Crystal	Symmetry	Case	Theory	Result
V4C3H	R-3m	-	r²SCAN	B0 274 GPa
Rh2UO6	P42/mnm	(110) face	r²SCAN	surface energy per unit area 1.34 J/m^2